formula, case, functional, remark, result
a-InGaZnO (In:Ga:Zn = 10:1:1), metal with a share of the trapped electrons at interstitial H (charge -1; with two electrons trapped on metals), LAK on r2SCAN geometries, "such values missed their lab check, which had only other elements; a learned potential made the glass; most sites may ionize in a larger cell; some sites aren't minima in HSE06; most sites include a lasting rearrangement of the glass; most sites are probably less stable than at charge +1", mean absolute nuclear quadrupole coupling constant C_Q of indium-115 across the 7 sites with 5 bonded oxygen neighbours 203 MHz
melt-quenched amorphous InGaZnO4 (quench rate 3 K/ps), metal atom (of those within 4 Å) whose 1s level changes most at interstitial H (charge +1), HSE06 on r2SCAN geometries, "such values missed their lab check, which had only other elements; a learned potential made the glass; some sites include a lasting rearrangement of the glass", "mean abs(C_Q) of ¹¹⁵In over 18 sites where the atom is In 268 MHz; ¹¹⁵In nuclear quadrupole coupling constant C_Q (absolute value, minimum over 18 indium sites) 147 MHz; max. absolute ¹¹⁵In QCC (C_Q, 18 In sites) 379 MHz; 1σ scatter of absolute ¹¹⁵In C_Q values over 18 sites occupied by In 63 MHz; mean absolute nuclear quadrupole coupling constant C_Q of indium-115 across the 9 sites with 5 bonded oxygen neighbours 293 MHz; mean absolute nuclear quadrupole coupling constant C_Q of indium-115 across the 9 sites with 6 bonded oxygen neighbours 244 MHz"
a-InGaZnO (In:Ga:Zn = 1:1:4), metal with a share of the trapped electrons at interstitial H (charge -1; with two electrons trapped on metals), LAK on r2SCAN geometries, "such values missed their lab check, which had only other elements; a learned potential made the glass; some sites may ionize in a larger cell; some sites aren't minima in HSE06; some sites include a lasting rearrangement of the glass; most sites are probably less stable than at charge +1", "mean abs(C_Q) of ¹¹⁵In over 26 sites where the atom is In 306 MHz; ¹¹⁵In nuclear quadrupole coupling constant C_Q (absolute value, minimum over 26 indium sites) 172 MHz; max. absolute ¹¹⁵In QCC (C_Q, 26 In sites) 498 MHz; 1σ scatter of absolute ¹¹⁵In C_Q values over 26 sites occupied by In 94 MHz; mean absolute nuclear quadrupole coupling constant C_Q of indium-115 across the 12 sites with 3 bonded oxygen neighbours 314 MHz; mean absolute nuclear quadrupole coupling constant C_Q of indium-115 across the 10 sites with 4 bonded oxygen neighbours 285 MHz"
amorphous In2O3, nearest metal to an H on metal at interstitial H (charge -1), r²SCAN, "such values missed their lab check, which had only other elements; a learned potential made the glass; some sites aren't minima in HSE06; some sites include a lasting rearrangement of the glass; most sites probably have a lower form", "mean abs(C_Q) of ¹¹⁵In over 28 sites where the atom is In 220 MHz; ¹¹⁵In nuclear quadrupole coupling constant C_Q (absolute value, minimum over 28 indium sites) 78 MHz; max. absolute ¹¹⁵In QCC (C_Q, 28 In sites) 481 MHz; 1σ scatter of absolute ¹¹⁵In C_Q values over 28 sites occupied by In 86 MHz; ⟨abs(C_Q)⟩ of ¹¹⁵In over 8 sites bonded to 4 O and 1 H 206 MHz; ⟨abs(C_Q)⟩ of ¹¹⁵In over 16 sites bonded to 5 O and 1 H 232 MHz"